1. hydroxylated m-HfO₂(001) at a bridging OH coverage of 7.6 nm⁻², N atom (in C4H12HfN2; bonded to 2 C and Hf, and to Hf of the surface) of the adsorbed product of the step O-H* + O-Hf(NMe2)3* → (O)2Hf(NMe2)2* + HNMe2 (earlier: Hf(NMe2)4 binds at O-H and loses NMe2 as HNMe2), coverage 0.95 per nm²: r2SCAN ΔSCF on r2SCAN+rVV10 geometries (remark: its lab check passed, but had no case like this; the product may have lower forms) binding energy E_b of the nitrogen 1s level with respect to the vacuum level of the surface without adsorbates (calibrated to one measured line) 403.01 eV
2. bare Al(111), N atom (in C6H18N3Sn; bonded to 2 C and Sn) of reacted Sn(NMe2)4 (split into C6H18N3Sn (on Al) and C2H6N (on Al)), coverage 0.91 per nm²: r2SCAN ΔSCF on r2SCAN+rVV10 geometries (remark: its lab check passed, but had no case like this; other products may be lower; the hole is probably overscreened in this small cell; a charge-transfer final state, so the main line may lie higher) N 1s binding energy (referenced to the Fermi level, calibrated to one measured line) 397.72 eV
3. metal-insulator-metal stack (amorphous Al₂O₃, TiN(001) electrodes), added N atom (bonded to 3 Al at 1.81 to 1.90 Å and 1 Ti at 2.06 Å; 2.1 Å into the amorphous Al2O3 from the electrode's outer plane) at N on O's site (2.1 Å into the amorphous Al2O3 from the electrode's outer plane) in a stack: LAK ΔSCF on r2SCAN geometries (remark: atoms' shifts narrowly missed their lab check; one small model of the interface; the stack has a lower, rebuilt form) N 1s BE (vs. E_F, calibrated to one measured line) 396.41 eV, N 1s core-level shift (CLS) referenced to the mean binding energy within the electrode in the absence of the defect -0.65 eV
4. OH/NH-terminated β-Si₃N₄(0001) with 6.0 OH nm⁻² and 6.0 NH nm⁻², N atom (in C16H40N4Ta, which has no bond to the surface; bonded to H, 2 C and Ta; donating an H bond to O) of reacted Ta(NtBu)(NEt2)3 (turned into C16H40N4Ta (with H from the slab, with no bond to the surface)), coverage 0.67 per nm²: HSE06 ΔSCF on r2SCAN+rVV10 geometries (remark: its lab check passed, but had no case like this; the surface is metastable, as it has a lower form; other products may be lower) binding energy E_b of the nitrogen 1s level with respect to the vacuum level of the surface without adsorbates (calibrated to one measured line) 405.39 eV, ΔE_B(N 1s) relative to the substrate line 2.49 eV